SnGe₃Si₂N₈ (Pm), neutral missing N atom (v_N) (site 4 of 8), 28-atom cell by DFT (LDA) → average outward displacement of the defect's nearest neighbors -0.180 angstrom, maximum host-atom displacement 0.500 angstrom
pentatitanium trisilicide (P6₃/mcm), neutral missing Si atom (v_Si), 32-atom cell by DFT (r2SCAN) → average outward displacement of the defect's nearest neighbors -0.004 angstrom, maximum host-atom displacement 0.074 angstrom
Ge₅Si₃ (P3m1), neutral missing Ge atom (v_Ge) (site 5 of 5), 32-atom cell by DFT-PBE → average outward displacement of the defect's nearest neighbors -0.152 angstrom, maximum host-atom displacement 0.343 angstrom
WMoO₆ (P4mm), neutral missing W atom (v_W), 32-atom cell by DFT (r2SCAN) (remark: doubtful: the cell's symmetry or starting geometry may have kept it from a lower structure) → average outward displacement of the defect's nearest neighbors -0.401 angstrom, maximum host-atom displacement 1.673 angstrom
PtSeS (P3m1), neutral S-on-Se antisite (site 2 of 3), 36-atom cell by r²SCAN+D3(BJ) → average outward displacement of the defect's nearest neighbors -0.031 angstrom, maximum host-atom displacement 0.075 angstrom
GeBiSbTe₄ (R3m), neutral Te antisite on the Ge site (Te_Ge), 28-atom cell by rev-vdW-DF2 → average outward displacement of the defect's nearest neighbors 0.338 angstrom, maximum host-atom displacement 0.377 angstrom
Sc₃AlN₄ (R3̄m), neutral missing Al atom (v_Al), 32-atom cell by DFT-PBEsol → average outward displacement of the defect's nearest neighbors 0.119 angstrom, maximum host-atom displacement 0.121 angstrom
Zr₂As₃P (Pm), neutral missing P atom (v_P) (7-fold site), 24-atom cell by DFT-PBE → average outward displacement of the defect's nearest neighbors 0.031 angstrom, maximum host-atom displacement 0.112 angstrom
TiSi₃O₈ (C2/m), neutral missing O atom (v_O) (site 2 of 3), 36-atom cell by DFT-PBE → average outward displacement of the defect's nearest neighbors -0.025 angstrom, maximum host-atom displacement 0.070 angstrom
lead fluoride (R3̄m), neutral missing Pb atom (v_Pb), under -3% of biaxial strain in the (111) plane, 24-atom cell by DFT-PBEsol → average outward displacement of the defect's nearest neighbors 0.389 angstrom, maximum host-atom displacement 0.408 angstrom
W₂MoSi₆ (Fmmm), neutral Si antisite on the W site (Si_W), 27-atom cell by DFT-PBEsol → average outward displacement of the defect's nearest neighbors 0.029 angstrom, maximum host-atom displacement 0.178 angstrom
Sr₂Pt₅Cd₅ (Amm2), neutral missing Sr atom (v_Sr), 36-atom cell by DFT-PBEsol → average outward displacement of the defect's nearest neighbors -0.079 angstrom, maximum host-atom displacement 0.731 angstrom